First-principles data

When V3B4 (Immm) is measured, the density is 5.43 g/cm³ (orthorhombic, theoretical (X-ray) density). Calculations on V3B4 (Immm) with r²SCAN yield a density of 5.51 g/cm³, an energy above competing phases of 6 meV/atom, a cohesive energy of 6.42 eV/atom and a states at Fermi level of 0.38 per eV per atom. With r2SCAN+rVV10, we obtain for Sc3BSe6 (P63/m) a density of 4.12 g/cm³, an energy above competing phases of 146 meV/atom and a cohesive energy of 4.90 eV/atom.